HSE06 (relaxed in HSE06) run on O-O dimer formed by self-trapped holes (peroxide, defect charge +2) in a-InGaZnO4 prepared at a cooling rate of 3 K/ps, on atoms within a few Å of an O site at the top of the valence band, originally bonded to Ga at 1.84 Å, Ga at 1.90 Å, Zn at 1.97 Å, In at 2.22 Å (remark: a learned potential made the glass; not checked against measurements, and a related check on crystals missed; one site in one model) finished: (2+/0) level's depth below the conduction band minimum = 1.75 eV, (2+/0) level relative to the valence band maximum = 0.94 eV